Calculated properties

Formula & Case & Theory & Remark & BE(O 1s) relative to E_vac of the surface prior to adsorption (single-line experimental calibration) [eV] & ΔBE(O 1s) vs. the substrate peak [eV] \\
\hline
hydroxylated monoclinic HfO2(-111), with 2.3 terminal OH and 2.3 bridging OH per nm² & surface O atom (bonded to Hf, and to Zr of the adsorbate; 0.3 Å above the adsorbate-free surface's top heavy atom) beside the adsorbed product of the step O-H* + O-Zr(NMe2)3* → (O)2Zr(NMe2)2* + HNMe2 (earlier: Zr(NMe2)4 binds at O-H and loses NMe2 as HNMe2), coverage 0.76 per nm² & HSE06 ΔSCF on r2SCAN+rVV10 geometries & its lab check passed, but had no case like this; the product may have lower forms & 533.99 & -1.20 \\